{"compound": "rhombohedral SnTiN2", "space_group": "R-3m", "method": "SevenNet-l3i5 (machine-learned potential)", "C11 [GPa]": 318.2, "C12 [GPa]": 114.6, "C13 [GPa]": 78.79, "C33 [GPa]": 254.2, "C44 [GPa]": -45.01}
{"compound": "rhombohedral Mg2Be2TeSe3", "space_group": "R3m", "method": "DFT (PBEsol)", "incompressibility [GPa]": 53}
{"compound": "rhombohedral MgB2TiO6", "space_group": "R-3", "method": "GW (G0W0@PBE)", "computed Eg^dir [eV]": 5.092}
{"compound": "monoclinic TaVSi4", "space_group": "P2", "system": "-1% biaxial strain in the (100) plane", "method": "DFT (r2SCAN)", "N(E) within ~0.4 eV of EF [states/eV per atom]": 0.345}